Computed values

The recoil ejection of HfBr from the surface of originally bare monoclinic HfO2(-111) to which HBr has been added at 0.8 per nm² (outward kick normal to the surface on all of HfBr including shared ligands, 6 Hf-O and 2 Br-Hf bonds to the surface, Hf 2.03 Å below the highest atom, A = 1.31 nm², T = 0 K) was studied in r²SCAN molecular dynamics (remark: not checked against measurements), where its residual outward E_trans of escaped HfBrO2 (est., E_recoil = 33.62 eV) equals 11.42 eV.